At the r²SCAN level, orthorhombic Ru1 Ta5 (Cmmm, No. 65) (+1.5% shear strain between [010] and [100]) shows a density of states within about 0.2 eV of the Fermi level of 0.737 states/eV per atom, an energy relative to the unstrained cell of 0.715 meV/atom and a shear stress of 0.939 GPa.
At the HSEsol level, TaTi2Se6 (C2/m) (-2.4% biaxial strain in the (001) plane) shows a density of states within about 0.2 eV of the Fermi level of 0.307 states/eV per atom.
According to TM, monoclinic Nb1 S6 Ti1 V1 (Cm, No. 8) has a density of states within about 0.2 eV of the Fermi level of 0.387 states/eV per atom, a spin polarisation near the Fermi level of 6.12 % and a largest spin moment on one atom of 1.063 μB.
At the MGGAC level, tetragonal Nb2 Ta5 (I4/mmm, No. 139) shows a density of states within about 0.2 eV of the Fermi level of 1.315 states/eV per atom.